DFT results

formula, space group, case, method, remark, result
Sr-Ti-Pt compound SrTiPt, P4/nmm, -, DFT-PBEsol, -, "lowest ω_opt(Γ) (< 0 if imaginary) 77.96 cm⁻¹; phonon-limited basal-plane resistivity at 300 K 21.05 μΩ cm; ρ_c (phonon-limited, 300 K) 178.9 μΩ cm; electron-phonon coupling parameter 0.289; electronic mean free path ℓ at 300 K 5.799 nm"
molybdenum phosphide MoP2, Cmc21, "-1.5% uniaxial deformation along [100], cell otherwise fixed", DFT-HSE06, -, "near-Fermi-level density of states (DOS, window half-width ≈ 0.2 eV) 0.105 states/eV per atom"
Sr2RuBO6, Fm-3m, -, HSE12s, not the ground state, calculated band-gap energy 1.8 eV
La-Rh-Pd-Au compound LaRhPdAu, Pmmm, -, DFT-PBEsol, -, calculated band-gap energy 0.0 eV
Cd2Si2AsP3, C2, -, PET-MAD-S 1.6 (machine-learned potential), -, "shear modulus (VRH average) 37.95 GPa; Young's modulus E in the Hill approximation 97.19 GPa; Poisson's ratio (Voigt–Reuss–Hill average) 0.281; polycrystalline longitudinal elastic wave velocity v_l 5.405 km/s; speed of sound (shear waves, polycrystal) 2.985 km/s; Debye characteristic temperature from elastic data 354.1 K"
potassium silver tin selenide KAg3SnSe4, P-43m, -, PBEsol+SOC, -, calculated band-gap energy 0.9 eV
MgHgSi2Sb4, I-4, -, DFT-PBEsol, -, shear modulus (VRH average) 21.36 GPa; Young's modulus E in the Hill approximation 56.01 GPa; C11 70.99 GPa; C12 39.43 GPa; C13 40.22 GPa
barium strontium gold oxide BaSr2Au3O6, C2/m, -, SevenNet-0 (machine-learned potential), -, bulk elastic modulus 54 GPa
Ba2SeH2, P-3m1, -, DFT-r2SCAN, -, direction-averaged hole mass m_h (harmonic mean) 0.709 m₀
ZnTl2SiP4, I-42m, -, DFT-HSE06, -, volume 23 Å³ per atom
Cd2BeSeTe2, P3m1, -, DFT-r2SCAN, -, direction-averaged hole mass m_h (harmonic mean) 0.287 m₀
Ca2Zn2Sb2O, P63/mmc, -, PET-OMAD-S (machine-learned potential), -, lowest ω_opt(Γ) (< 0 if imaginary) 38.64 cm⁻¹
Ta-Cu compound Ta2Cu, Fmmm, -, DFT-r2SCAN, without LO-TO splitting, highest Γ-point phonon frequency 207 cm⁻¹
zinc-blende ZnTe, -, [111] axis strained uniaxially by -0.8%, PBEsol+D3(BJ), -, "total energy per atom referenced to zero strain 0.471 meV/atom; σ (uniaxial, tension positive) -0.678 GPa"
magnesium zinc oxide Mg2ZnO3, Immm, -, rigid-ion Morse (force field), -, volume 9 Å³ per atom
W2IrNi, Pmmm, on the lattice of W2IrPt, DFT-r2SCAN, -, "near-Fermi-level density of states (DOS, window half-width ≈ 0.2 eV) 0.736 states/eV per atom; avg. Fermi velocity v_F 3.621 10⁵ m/s; unscreened plasma energy averaged over polarisation directions 5.320 eV; orientationally averaged ρλ figure of merit 9.638 10⁻¹⁶ Ω m²"